Calculated properties

PET-OMat-S (machine-learned potential) predicts that a (010) slab of lithium silver ruthenium oxide (LiAg3Ru2O6) (C2/m) (8.9 Å film) has a surface energy of 0.98 J/m2.